Relaxed structures from a DFT study of the gas-phase protolysis PtH2F4 + H2 → PtH3F3 + HF

They can include metastable forms and fragments. Learned potentials proposed many of the starting structures.

The reactants' complex (4 F, 4 H and 1 Pt atoms, singlet), relaxed in ωB97X-D3(BJ):
9
pbc="F F F"
Pt 0.374 -0.566 0.373
F 0.508 -0.518 2.329
F 2.045 -1.278 -0.365
F 0.351 -0.668 -1.711
F -1.356 0.172 1.277
H -0.775 -0.019 2.102
H 1.289 -1.037 -1.51
H -1.038 1.864 -1.569
H -1.398 2.05 -0.926
